DFT results

Within PW91, the OSW(100) surface in Cmmm (13.8-Å-thick slab) (remark: doubtful: it includes the strain energy of another functional's geometry) is found to have a surface energy σ of 0.78 J m⁻². Measurements on TiO2 (rutile, P42/mnm) find a mean surface energy of 2.2 J/m² (calorimetry). Within SevenNet-0 (machine-learned potential), a (001)-oriented surface of O2Ti(B) in C2/m (12.5-Å-thick slab) is found to have a surface energy σ of 0.36 J m⁻². the C54 Si2Ti(100) surface in Fddd (6.0-Å-thick slab) was studied in WC (remark: doubtful: it includes the strain energy of another functional's geometry), where its surface energy σ equals 2.35 J m⁻². A (110)-oriented surface of Mo-Cr compound Mo2Cr in I4/mmm (6.5-Å-thick slab) was studied in PBEsol (remark: doubtful), where its surface energy σ equals 3.30 J m⁻². Within SevenNet-l3i5 (machine-learned potential), a (11-20)-oriented surface of Ni-Cd-Zn-Sn compound NiCdZnSn in P3m1 (8.4-Å-thick slab) is found to have a surface energy σ of 0.69 J m⁻². the AsCrP(100) surface in C2/m (10.9-Å-thick slab) was studied in r2SCAN (remark: doubtful: it includes the strain energy of another functional's geometry), where its surface energy σ equals 1.30 J m⁻². Within LDA, the (10-10) surface of CaNi2Si in P63/mmc (6.8 Å film) (remark: doubtful: it includes the strain energy of another functional's geometry) is found to have a surface energy σ of 1.97 J m⁻². The (110) surface of Na2CdSi in F-43m (9.9 Å film) was studied in r2SCAN, where its surface energy σ equals 0.44 J m⁻². Within PBE, the CHfNZr(110) surface in P4/mmm (6.9-Å-thick slab) is found to have a surface energy σ of 1.49 J m⁻². Within revPBE+D3(BJ), a (11-20)-oriented surface of Ag-Cu-Al compound AgCuAl in P3m1 (5.6-Å-thick slab) (remark: doubtful: it includes the strain energy of another functional's geometry) is found to have a surface energy σ of 1.99 J m⁻². Within PBE, the (100) surface of HfO2 in P42/nmc (8.8 Å film) (remark: doubtful: it includes the strain energy of another functional's geometry) is found to have a surface energy σ of 1.50 J m⁻². the CuPt-type AlInP2(11-20) surface (8.1-Å-thick slab) was studied in r²SCAN+SOC (remark: doubtful: it includes the strain energy of another functional's geometry), where its surface energy σ equals 0.81 J m⁻². Within LDA, the Ge2Si2TiV(100) surface in C2 (8.3-Å-thick slab) (remark: doubtful: it includes the strain energy of another functional's geometry) is found to have a surface energy σ of 1.91 J m⁻². A (100)-oriented surface of lead tin titanium oxide Pb2SnTiO6 in I4/m (5.7-Å-thick slab) was studied in PBEsol (remark: doubtful: it includes the strain energy of another functional's geometry), where its surface energy σ equals 0.56 J m⁻². The (001) surface of Rb5H4Cl in I4/mmm (6.2 Å film) was studied in r2SCAN (remark: doubtful: it includes the strain energy of another functional's geometry), where its surface energy σ equals 0.12 J m⁻². Within SevenNet-l3i5 (machine-learned potential), the (010) surface of Sn2Ge4Se3Te3 in Cm (18.8 Å film) is found to have a surface energy σ of 0.26 J m⁻². Within PBEsol, the γ-AlLiO2(001) surface (14.1-Å-thick slab) is found to have a surface energy σ of 1.71 J m⁻². A (11-20)-oriented surface of magnesium zinc oxide MgZnO2 in P3m1 (8.2-Å-thick slab) was studied in PBE (remark: doubtful: it includes the strain energy of another functional's geometry), where its surface energy σ equals 1.33 J m⁻². A (10-10)-oriented surface of cobalt nickel silicide Co2NiSi6 in P-3m1 (9.9-Å-thick slab) was studied in r2SCAN (remark: doubtful: it includes the strain energy of another functional's geometry), where its surface energy σ equals 2.08 J m⁻². Within r2SCAN, a (010)-oriented surface of niobium vanadium oxide NbVO5 in Cm (5.5-Å-thick slab) is found to have a surface energy σ of 0.59 J m⁻². Within SevenNet-l3i5 (machine-learned potential), a (110)-oriented surface of La-Cu-In compound LaCu2In in Fm-3m (4.8-Å-thick slab) is found to have a surface energy σ of 0.64 J m⁻². Within PET-MAD-S 1.6+D3(BJ) (machine-learned potential), a (11-20)-oriented surface of yttrium aluminum nitride YAlN2 in P3m1 (6.9-Å-thick slab) is found to have a surface energy σ of 1.20 J m⁻². The (010) surface of RbAgHfTe3 in P21/m (6.3 Å film) was studied in PBEsol, where its surface energy σ equals 0.47 J m⁻². Within PBEsol, the Pb4Se4SnTe(11-20) surface in R3m (8.7-Å-thick slab) is found to have a surface energy σ of 0.35 J m⁻². The (11-20) surface of Sn3SeTe2 in P-3m1 (4.5 Å film) was studied in PBE, where its surface energy σ equals 0.15 J m⁻². A (001)-oriented surface of iron tantalum oxide FeTaO4 in P2_1/c (5.1-Å-thick slab) was studied in MACE-MPA-0 (machine-learned potential) (remark: not the ground state), where its surface energy σ equals 0.91 J m⁻². A (001)-oriented surface of cadmium antimonide CdSb in Pbca (4.3-Å-thick slab) was studied in PBEsol, where its surface energy σ equals 0.38 J m⁻². Within revPBE, the (10-10) surface of MgCd2Se3 in P63mc (11.3 Å film) (remark: doubtful: it includes the strain energy of another functional's geometry) is found to have a surface energy σ of 0.28 J m⁻². Within PBE, a (0001)-oriented surface of Cu-Sn compound Cu3Sn in P6_3/mmc (4.3-Å-thick slab) is found to have a surface energy σ of 0.88 J m⁻². Within LDA, the anti-rutile NTi2(100) surface (12.4-Å-thick slab) (remark: doubtful: it includes the strain energy of another functional's geometry) is found to have a surface energy σ of 3.33 J m⁻². In experiments on ZrO2 (tetragonal, P42/nmc), the mean surface energy is 0.9 J/m² (nanostructure, surface enthalpy, nanocrystalline samples, area from XRD crystallite size, oxide melt solution calorimetry). A (100)-oriented surface of zirconium oxide ZrO2 in P4_2/nmc (7.2-Å-thick slab) was studied in PET-OMAD-S (machine-learned potential), where its surface energy σ equals 1.12 J m⁻². The (110) surface of VNiSi in F-43m (5.7 Å film) was studied in PBEsol, where its surface energy σ equals 2.22 J m⁻².